{"formula": "tantalum molybdenum nitride TaMo7N8", "sg": "Cm", "xc": "r2SCAN-L", "density of states within about 0.4 eV of the Fermi level [states/eV per atom]": 0.422}
{"formula": "L12 SnPt3", "sg": "Pm-3m", "case": "gallium atom occupying a tin lattice site, substituted fraction x = 1/8", "xc": "r²SCAN", "density of states within about 0.4 eV of the Fermi level [states/eV per atom]": 0.353}
{"formula": "RuAl5", "sg": "I4/mcm", "case": "neutral Al interstitial, 24-atom cell", "xc": "HSEsol", "density of states within about 0.4 eV of the Fermi level [states/eV per atom]": 0.323}
{"formula": "intermetallic TiMo3", "sg": "Fm-3m", "case": "scandium atom occupying a titanium lattice site, substituted fraction x = 1/8", "xc": "HISS", "density of states within about 0.4 eV of the Fermi level [states/eV per atom]": 0.718}
{"formula": "Ba3YHf2O9", "sg": "P-3m1", "case": "neutral Ba vacancy (site 1 of 2), 30-atom cell", "xc": "r2SCAN+rVV10", "density of states within about 0.4 eV of the Fermi level [states/eV per atom]": 0.858}
{"formula": "V2WFe", "sg": "Fm-3m", "case": "Nb substituting for V, 1 in 16", "xc": "HSE06", "density of states within about 0.4 eV of the Fermi level [states/eV per atom]": 0.258}
{"formula": "yttrium iridium rhodium boride Y2Ir4RhB4", "sg": "Fmmm", "case": "neutral antisite rhodium on the iridium sublattice (site 1 of 2), 33 atoms per supercell", "xc": "MS-B86bl", "density of states within about 0.4 eV of the Fermi level [states/eV per atom]": 0.265}
{"formula": "L12 TiAl3", "sg": "Pm-3m", "xc": "LDA", "density of states within about 0.4 eV of the Fermi level [states/eV per atom]": 0.560}
{"formula": "scandium lead germanide Sc4Pb5Ge3", "sg": "Cm", "xc": "HSE06", "density of states within about 0.4 eV of the Fermi level [states/eV per atom]": 0.428, "energy of mixing from ScGe2 and ScPb2 in the Cmcm structure [meV/atom]": 86.76}
{"formula": "platinum silicide Pt2Si3", "sg": "P63/mmc", "xc": "LDA (VWN)", "density of states within about 0.4 eV of the Fermi level [states/eV per atom]": 0.293}
{"formula": "intermetallic FeGa", "sg": "R-3m", "case": "ruthenium atom occupying an iron lattice site (site 1 of 3), substituted fraction x = 1/13", "xc": "r2SCAN+rVV10", "density of states within about 0.4 eV of the Fermi level [states/eV per atom]": 0.471, "spin polarisation near the Fermi level [%]": -50.51, "largest spin moment on one atom [μB]": 2.837}
{"formula": "Y3NbRu4", "sg": "P4/mmm", "case": "neutral Ru-on-Nb antisite, 32-atom cell", "xc": "HSE06", "density of states within about 0.4 eV of the Fermi level [states/eV per atom]": 0.435}